{"formula": "Ir₃InB", "sg": "Pm-3m", "case": "(111) facet", "xc": "DFT-r2SCAN", "vacuum work function [eV]": 5.29}
{"formula": "HgSn₄", "sg": "P6/mmm", "case": "(11-20) facet", "xc": "DFT-r2SCAN", "vacuum work function [eV]": 4.12}
{"formula": "ScGe₃", "sg": "Cmcm", "case": "(131) facet", "xc": "DFT-r2SCAN", "vacuum work function [eV]": 4.20}
{"formula": "Hf₂N", "sg": "P4₂/mnm", "case": "(111) facet", "xc": "DFT-r2SCAN", "vacuum work function [eV]": 4.06}
{"formula": "Ba6HfTe4S6", "sg": "P-3", "case": "(10-10) surface", "xc": "r2SCAN+rVV10", "vacuum work function [eV]": 3.72}
{"formula": "ordered Ta₀.₅Nb₀.₅C", "sg": "P6₃/mmc", "case": "(10-10) facet", "xc": "DFT-r2SCAN", "vacuum work function [eV]": 3.50}
{"formula": "Ru5Si3", "sg": "Pbam", "case": "(201) surface", "xc": "DFT-r2SCAN", "vacuum work function [eV]": 4.89}
{"formula": "AgCuO₂", "sg": "P2₁/c", "case": "(111) facet", "xc": "DFT-r2SCAN", "vacuum work function [eV]": 5.37}
{"formula": "Nb₂SnB", "sg": "P6₃/mmc", "case": "(10-12) facet", "xc": "DFT-PBEsol", "vacuum work function [eV]": 3.81}
{"formula": "NaBa₃O₂", "sg": "Pmmn", "case": "(001) facet", "xc": "DFT-r2SCAN", "vacuum work function [eV]": 2.27}
{"formula": "La₄IrO₇", "sg": "C2/m", "case": "(20-3) facet", "xc": "DFT-r2SCAN", "vacuum work function [eV]": 3.57}
{"formula": "fluorite-type CuAl₂", "sg": "Fm-3m", "case": "(111) facet", "xc": "DFT-PBEsol", "vacuum work function [eV]": 4.39}
{"formula": "Ba₂SnSbO₆", "sg": "Fm-3m", "case": "(111) facet", "xc": "r2SCAN+rVV10", "vacuum work function [eV]": 2.75}
{"formula": "Nb11Bi2", "sg": "I4/mmm", "case": "(001) surface", "xc": "DFT-PBEsol", "vacuum work function [eV]": 4.12}
{"formula": "MoAl₂", "sg": "P6₂22", "case": "(11-21) facet", "xc": "DFT-r2SCAN", "vacuum work function [eV]": 4.53}
{"formula": "ScMg₄Al₃B₁₆", "sg": "P6/mmm", "case": "(10-18) facet", "xc": "DFT-r2SCAN", "vacuum work function [eV]": 3.85}
{"formula": "La₄ThPo₅", "sg": "I4/m", "case": "(130) facet", "xc": "DFT-r2SCAN", "vacuum work function [eV]": 2.62}
{"formula": "Mn₃RhPd₂", "sg": "C2/m", "case": "(010) facet", "xc": "DFT-r2SCAN", "vacuum work function [eV]": 4.41}
{"formula": "LiScAl₂", "sg": "Fm-3m", "case": "(111) facet", "xc": "r2SCAN+rVV10", "vacuum work function [eV]": 3.84}
{"formula": "Li₂Ti₃Pd₂AuIn₃", "sg": "Imm2", "case": "(110) facet", "xc": "DFT-r2SCAN", "vacuum work function [eV]": 3.34}
{"formula": "Hf₅OsGe₃", "sg": "P6₃/mcm", "case": "(10-10) facet", "xc": "DFT-PBEsol", "vacuum work function [eV]": 4.20}
{"formula": "BaPt₅", "sg": "P6/mmm", "case": "(30-31) facet", "xc": "DFT-r2SCAN", "vacuum work function [eV]": 4.18}
{"formula": "Ni₃Si₂", "sg": "P2₁/m", "case": "(11-1) facet, no spin", "xc": "DFT-r2SCAN", "vacuum work function [eV]": 4.73}
{"formula": "PbMo3Te3", "sg": "Imma", "case": "(001) surface", "xc": "r2SCAN+rVV10", "vacuum work function [eV]": 4.76}
{"formula": "Rb₃Au₃Zn₄", "sg": "P-3m1", "case": "(10-11) facet", "xc": "DFT (LDA)", "vacuum work function [eV]": 2.92}
{"formula": "Ti₅Si₄", "sg": "Pnma", "case": "(031) facet", "xc": "DFT-r2SCAN", "vacuum work function [eV]": 4.17}
{"formula": "CoAl₂", "sg": "Fm-3m", "case": "(311) facet, no spin", "xc": "DFT-PBEsol", "vacuum work function [eV]": 4.30}
{"formula": "PtZn₄", "sg": "Cmcm", "case": "(110) facet", "xc": "DFT-r2SCAN", "vacuum work function [eV]": 4.13}
{"formula": "TaV2P", "sg": "Cmcm", "case": "(112) surface", "xc": "DFT-r2SCAN", "vacuum work function [eV]": 4.30}
{"formula": "LiLaMg₂", "sg": "P4/nmm", "case": "(100) facet", "xc": "DFT-r2SCAN", "vacuum work function [eV]": 3.18}
{"formula": "BaCu₄Te₂", "sg": "Cmmm", "case": "(041) facet", "xc": "DFT-PBEsol", "vacuum work function [eV]": 3.93}
{"formula": "MoRe2N", "sg": "P-6m2", "case": "(0001) surface", "xc": "DFT-r2SCAN", "vacuum work function [eV]": 5.76}